Simulation summary

D022 NbGa3 was studied in linear response in r2SCAN, where its dimensionless e-ph coupling constant equals 0.12. Within AMSET without the carriers' screening of phonons (r2SCAN's bands fitted to HSE06's, with spin-orbit coupling), orthorhombic Cd4TeSe3 (Pmm2) is found to have a POP share of the total electron scattering rate at 300 K (pure crystal) of 97 %, a ratio of the maximum n-type power factor along the best axis to the worst-axis power factor at the same carrier concentration (AMSET, 300 K) of 1.0, an AMSET power factor at 300 K and optimal electron doping along the most favourable axis of 2.7 μW/(cm K²), an electron conductivity σ_n at 300 K (10¹⁹ electrons/cm³, AMSET) of 399 S/cm and an electron mobility at n = 10¹⁹ cm⁻³ and 300 K (AMSET) of 249 cm²/(V s).